{"formula": "CdZnTe₂(100) [zincblende (110)] covered by Ti₂O(0001)", "xc": "r2SCAN+rVV10", "remark": "this method failed a lab check: work of separation", "work per unit area to separate the interface into two free surfaces [J/m2]": 2.10}